## splitting of an adsorbed CCCC molecule into 2 C2 adspecies on Ru(10-15)
r2SCAN+rVV10//rev-vdW-DF2 results
remark: the same calculation in rev-vdW-DF2 missed its lab check
activation barrier relative to the adsorbed reactant: 0.50 eV